DFT results

formula, symmetry, theory, result
calcium aluminum antimonide Ca6AlSb2, "P-62m, hexagonal", r2SCAN+rVV10, shear modulus 20.1 GPa; Young's modulus (Y) 51.0 GPa; Poisson coefficient 0.27; ρ_calc 3.02 g cm⁻³; K 36.7 GPa; universal anisotropy index (5G_V/GR + KV/KR − 6) 0.86
zirconium rhodium nitride Zr6Rh2N, "C2/m, monoclinic", DFT (r2SCAN), mean atomic volume 19 Å3/atom